formula; symmetry; theory; result; experimental value
HfPtAu; I4mm; DFT (r2SCAN); N(EF) with SOC 0.32 per eV per atom; -
BiCrBr6; C2, no. 5; r2SCAN+U+rVV10; "hull distance 20 meV/atom; ρ_calc 4.93 g/cc; ΔHf (incl. SOC) -0.837 eV/atom"; -
Mg2TiSn; P4/mmm; DFT (r2SCAN); "reflectivity (450 nm) 50 %; reflectivity (550 nm) 50 %; reflectivity (633 nm) 52 %; reflectivity (650 nm) 53 %"; -
In5Ga2; P4/mbm, no. 127; DFT (r2SCAN); maximum ρλ over the transport axes 10.1 ×10⁻¹⁶ Ω m²; -
LaSnGe2; P4/mmm, no. 123; DFT (r2SCAN); calculated band gap with SOC 0.00 eV; -
BaGe2; Pnma; DFT (r2SCAN); "hull distance 0.0 meV/atom; cohesive energy 3.90 eV/atom; ρ_calc 5.10 g/cc"; density = 5.14 g/cm³ (orthorhombic BaSi2 type)
Sc2ZrIr3; Cmmm; DFT (r2SCAN); "reflectivity (450 nm) 39 %; reflectivity (550 nm) 44 %; reflectivity (633 nm) 57 %; reflectivity (650 nm) 59 %"; -
V6NiSi; Pm-3, no. 200; DFT (r2SCAN); "m(V) 0.30 μB; m(Ni) 0.37 μB"; -
CePuPBr2; P3m1, no. 156; r2SCAN+rVV10; magnetic moment 0.91 Bohr magnetons per atom; -
ScTiO; P4/nmm, no. 129; DFT (r2SCAN); "interband imaginary permittivity ε″ at 0.5 eV 68; interband imaginary permittivity ε″ at 0.75 eV 49; interband imaginary permittivity ε″ at 1 eV 38; interband imaginary permittivity ε″ at 1.25 eV 25; interband imaginary permittivity ε″ at 1.5 eV 16; interband imaginary permittivity ε″ at 2 eV 9.2"; -
tantalum monohydride; Cccm, no. 66; DFT (r2SCAN); "interband imaginary permittivity ε″ at 0.5 eV 29; interband imaginary permittivity ε″ at 0.75 eV 34; interband imaginary permittivity ε″ at 1 eV 35; interband imaginary permittivity ε″ at 1.25 eV 27; interband imaginary permittivity ε″ at 1.5 eV 23; interband imaginary permittivity ε″ at 2 eV 18"; -
Fe2VTe4; C2/m, no. 12; DFT (r2SCAN); volume scaling exponent of the magnetic moment 0.19; -